A surface Ga atom (bonded to 3 As, and to As of the adsorbate; 0.6 Å below the adsorbate-free surface's top heavy atom) beside intact adsorbed AsH3 on In$_{0.5}$Ga$_{0.5}$As(110) (clean surface) (surface coverage 0.69 nm⁻²) was studied in r2SCAN+rVV10 (remark: the alloy is an ordered stand-in), where its distance from Ga to its nearest bonded As neighbour equals 2.45 Å, its max. Ga-As bond distance equals 2.46 Å and its Ga–As bond length to the adsorbate equals 2.64 Å.